formula; system; theory; remark; result
3C-silicon carbide; Al_{Si}-B_{C} pair, 3C polytype, charge -1, spin 1/2, about C3v symmetry, nucleus: C with 3 Si at 1.85 to 1.86 Å and 1 Al at 1.96 Å, 3.29 Å from the atom with the most spin, mean of 3 alike; r2SCAN on HSE06 geometries; in a test radical the isotropic part was over 25% off the all-electron value; "A_iso(¹³C) 14.7 MHz; ¹³C anisotropic hyperfine parameter b (A∥ = a + 2b) 4.21 MHz"
cubic diamond (carbon); point defect Be_{C}, charge 0, spin 1, about Cs symmetry, nucleus: C with 4 C at 1.50 to 1.55 Å, 1.5 Å from the atom with the most spin, mean of 2 alike, the lower in isotropic coupling's size of 2 such; DD-PBE0 on HSE06 geometries; -; "A_iso(¹³C) -3.63 MHz; ¹³C anisotropic hyperfine parameter b (A∥ = a + 2b) 1.67 MHz; ∫(ρ↑ − ρ↓) dV over the atom's Voronoi cell 0.017 electrons"